formula  case  functional  remark  result
amorphous gallium zinc oxide with an atomic Ga:Zn ratio of 2:1  Ga atom (with a share of the trapped electrons; neighbours O at 1.87, 1.89 and 1.92 Å; nearest metal Zn at 2.31 Å; 4.15 Å from the defect) at interstitial H (charge -1; as a hydroxyl; nearest metals Zn at 2.2 Å, Zn at 2.5 Å, Ga at 2.5 Å, Ga at 2.7 Å and Ga at 2.7 Å)  HSE06 on r2SCAN geometries  such values missed their lab check; a learned potential made the glass; the structure isn't a minimum in HSE06; metals trap two of the electrons; includes a lasting rearrangement of the glass  ⁷¹Ga quadrupole coupling C_Q (eQV_zz/h) -34.7 MHz; asymmetry parameter of the nuclear quadrupole interaction 0.19
amorphous gallium zinc oxide with an atomic Ga:Zn ratio of 5:1  Ga atom (bonded to 5 O; 3.66 Å from the defect) at an O vacancy holding one H (charge -1; as H on metal; the missing O was bonded to 3 Ga; nearest metals Ga at 1.5 Å, Ga at 1.5 Å, Ga at 1.8 Å, Ga at 3.3 Å and Ga at 3.5 Å)  HSE06 on r2SCAN geometries  such values missed their lab check; a learned potential made the glass; metals trap two of the electrons; the sign means little, as η is near 1  ⁷¹Ga quadrupole coupling C_Q (eQV_zz/h) 8.0 MHz
a-InGaZnO (In:Ga:Zn = 1:4:1)  Ga atom (bonded to 4 O at 1.83 to 1.86 Å), defect-free, quenched sample 6  DFT (r2SCAN)  such values missed their lab check; a learned potential made the glass  ⁷¹Ga quadrupole coupling C_Q (eQV_zz/h) 6.1 MHz; asymmetry parameter of the nuclear quadrupole interaction 0.77
amorphous indium gallium oxide with an atomic In:Ga ratio of 1:2  Ga atom (bonded to 5 O; to 4 O without the defect; 2.51 Å from the defect) at interstitial H (charge -1; as a hydroxyl; nearest metals Ga at 2.5 Å, Ga at 2.5 Å, Ga at 2.5 Å, Ga at 2.6 Å and In at 2.8 Å)  DFT (r2SCAN)  such values missed their lab check; a learned potential made the glass; metals trap two of the electrons, and in HSE06 such forms are almost never as stable as charge +1; includes a lasting rearrangement of the glass  ⁷¹Ga quadrupole coupling C_Q (eQV_zz/h) 22.0 MHz; asymmetry parameter of the nuclear quadrupole interaction 0.61
amorphous In-Ga oxide (In:Ga = 1:5)  Ga atom (bonded to 5 O; 2.33 Å from the defect) at an O vacancy (charge 0; the missing O was bonded to 4 Ga; nearest metals Ga at 1.5 Å, Ga at 2.0 Å, Ga at 2.3 Å, Ga at 2.4 Å and Ga at 3.3 Å)  DFT (r2SCAN)  such values missed their lab check; a learned potential made the glass  ⁷¹Ga quadrupole coupling C_Q (eQV_zz/h) -14.5 MHz; asymmetry parameter of the nuclear quadrupole interaction 0.23